DFT results

Calculations on a freestanding sheet of WS₂ (uniaxially strained in-plane by +1%, normal to a shortest lattice vector) with HSE06@PBE yield an ionization potential (IP) of 5.89 eV.
With DFT (r2SCAN), we obtain for a freestanding sheet of HfZrSe₄ (strained +2.4% along both in-plane axes) an ionization potential (IP) of 6.06 eV.
With HSE06@PBE, we obtain for a freestanding sheet of CdInAlSe₄ an ionization potential (IP) of 5.53 eV.
With DFT (r2SCAN), we obtain for a sheet of InS (-1% biaxial strain in its plane) an ionization potential (IP) of 5.98 eV.
Calculations on a sheet of MoTe4Br (+2% uniaxial strain in its plane, at right angles to a shortest lattice vector, other dimensions held) with DFT (PBEsol) yield an ionization potential (IP) of 4.98 eV.
Calculations on a freestanding sheet of Bi₂InSbTe₆ (strained +0.5% along both in-plane axes) with hybrid DFT (HSE06) (remark: doubtful) yield an ionization potential (IP) of 5.51 eV.
Calculations on a freestanding sheet of SnGeS₄ with LAK yield an ionization potential (IP) of 6.92 eV.
With HSE06@PBE, we obtain for a sheet of Pb2SSe (-2% uniaxial strain in its plane, at right angles to a shortest lattice vector) (remark: doubtful) an ionization potential (IP) of 4.63 eV.
Calculations on a sheet of ZrMo2O8 with HSE06@PBE yield an ionization potential (IP) of 9.99 eV.
With DFT (PBEsol), we obtain for a freestanding sheet of MgAl₂S₄ an ionization potential (IP) of 5.34 eV.
With HSE06@PBE, we obtain for a freestanding sheet of MoSeTe (uniaxially strained in-plane by +1.5%, normal to a shortest lattice vector) (remark: doubtful) an ionization potential (IP) of 5.58 eV.
Calculations on a freestanding sheet of ZrPtSe₄ with DFT (PBE) yield an ionization potential (IP) of 5.25 eV.
With DFT (PBEsol), we obtain for a freestanding sheet of GaTe an ionization potential (IP) of 5.30 eV.
With hybrid DFT (HSE06), we obtain for a sheet of MgCdCl4 (+2% uniaxial strain in its plane, at right angles to a shortest lattice vector) an ionization potential (IP) of 8.80 eV.
With DFT (PBEsol), we obtain for a freestanding sheet of Sn₃C₅ (remark: doubtful) an ionization potential (IP) of 4.17 eV.
With DFT (LDA), we obtain for a freestanding sheet of Cs₂O an ionization potential (IP) of 2.08 eV.
Calculations on a freestanding sheet of NaGaI₄ with DFT (PBEsol) yield an ionization potential (IP) of 5.99 eV.
With PW91, we obtain for a sheet of SiPH6F (remark: doubtful) an ionization potential (IP) of 6.60 eV.
Calculations on a freestanding sheet of Ge₂SSe (strained +1.2% along both in-plane axes) with DFT (LDA) (remark: doubtful) yield an ionization potential (IP) of 5.03 eV.
Calculations on a freestanding sheet of HfZrO₃Te (uniaxial Δa/a_0 = -1%, with a the shortest lattice vector) with HSE06@PBE (remark: doubtful) yield an ionization potential (IP) of 5.13 eV.
Calculations on a freestanding sheet of InGa₅Te₅Se (strained +2.25% along both in-plane axes) with HSE06@PBE (remark: doubtful) yield an ionization potential (IP) of 5.74 eV.
Calculations on a sheet of HfSSe with vdW-DF-C09 (remark: doubtful) yield an ionization potential (IP) of 5.89 eV.
With hybrid DFT (HSE06), we obtain for a freestanding sheet of GeSb₂SeTe₃ (remark: doubtful) an ionization potential (IP) of 6.18 eV.
With PBE+D3(BJ), we obtain for a freestanding sheet of BiSbS₃ an ionization potential (IP) of 5.95 eV.